Crystal; Symmetry; Case; Theory; Result
InIrFeHf; No. 216; -; DFT-PBEsol; lowest optical-branch frequency at the BZ center (negative for an imaginary mode) 160.0 cm^-1
IrCdRbBrCl₅; No. 1; -; HISS; CBM effective mass 2.01 mₑ
LuSbI₆; No. 5; under biaxial strain of -1% in the (001) plane; HSE06+D3(BJ); "computed E_g^dir 3.138 eV; elastic strain energy 0.973 meV/atom; avg. in-plane stress (+ = tension) -0.409 GPa"
PbSnCu₄Se₆; No. 8; -; PET-OMat-S (machine-learned potential); formation enthalpy -0.25 eV atom⁻¹